{"formula": "ordered Ga0.5Al0.5BO3", "sg": "No. 148", "xc": "hybrid DFT (HSE06)", "calculated band gap [eV]": 7.2}